According to RPBE//rev-vdW-DF2, the dissociation of adsorbed Hacac into adsorbed acac and H on Mo(111) (Hacac: acetylacetone (enol), acac: acetylacetonate) has a reaction barrier measured from the adsorbed reactant of 0.51 eV and an E_TS − E(gas-phase reactant) of -0.25 eV.